DFT results

mBEEF predicts that a (110)-oriented surface of PdNi3 (P4/mmm) (7.3 Å film) has a magnetization M of 0.68 μB per atom.

GGA-PBEsol predicts that a (10-10)-oriented surface of Ti2FeAl3 (P63/mmc) (4.4 Å film) has a magnetization M of 0.24 μB per atom.

r²SCAN+rVV10 predicts that the (11-20) surface of CsMnInCl6 (P312) (9.8 Å film) has a magnetization M of 0.56 μB per atom.

GGA-PBEsol gives the (11-20) surface of KMnSbI6 (P312) (15.1 Å film) a magnetization M of 0.56 μB per atom.

r²SCAN gives a two-dimensional (2D) nanosheet of HfVS2Te2 (P2/m) (2 layers) a magnetization M of 0.21 μB per atom.

r²SCAN gives the (001) surface of NdP (Fm-3m) (8.7 Å film) a magnetization M of 1.50 μB per atom.

r²SCAN gives a (110)-oriented surface of Co4PdNi (Amm2) (6.4 Å film) a magnetization M of 1.45 μB per atom.

HSE gives a (100)-oriented surface of Ti2NiZn5 (I4/mmm) (3.8 Å film) a magnetization M of 0.41 μB per atom.